Computed values

Calculations on AgIn4 (space group I4/mmm) with PBE yield a lowest Γ-point phonon frequency excluding acoustic modes (imaginary reported as negative) of 13.15 cm-1.
Calculations on Ge5Si11 (space group Pm) (+1% biaxial strain in the (001) plane) with PBE+rVV10L yield an effective mass of electrons of 0.27 m_0.
Calculations on Al2AsSb (space group R3m) with PBE (remark: without LO-TO splitting) yield a highest Γ-point phonon frequency of 346 cm-1.
Calculations on cubic MgAgN (space group F-43m) with PBE yield an average volume per atom of 14.0 Å3/atom.